First-principles data

Q: What does r2SCAN+rVV10 give for monoclinic P21/c HfO2 doped with 6.25% Si on the cation sites (clamped to the polar phase's (111) plane at -2% biaxial strain, in its own lowest orientation, one quasi-random Hf30Si2O64 cell) (remark: the monoclinic phase is strongly distorted)?
A: The ECN of Si is 4.9, the mean bond length at Si sites is 1.741 angstrom, the ECN of Hf is 6.3, the mean bond length at Hf sites is 2.104 angstrom, the ECN of O is 3.0 and the mean bond length at O sites is 2.064 angstrom.

Task: estimate the r2SCAN+rVV10 result for polar o-Hf0.5Zr0.5O2 with 6.25% of the cations replaced by Si ((111) film at -1% biaxial strain, one quasi-random Hf15Zr15Si2O64 cell).
Answer: ECN of Si 5.3, mean bond length at Si sites 1.794 angstrom, ECN of Hf 6.3, mean bond length at Hf sites 2.107 angstrom, ECN of Zr 6.5 and mean bond length at Zr sites 2.129 angstrom